compound	space group	theory	formation energy [eV/atom]
C$_{2}$CrTi	R3m	HSE06	-0.2
C$_{2}$SiTa	P6$_{3}$mc	PBEsol	0.1